Task: estimate the DFT (r2SCAN) result for tetragonal CsBe₄P₃ (space group P4/mmm) (+1% uniaxial strain along [100]).
Answer: strain energy per atom 0.788 meV atom⁻¹ and uniaxial stress (tension positive) 1.464 GPa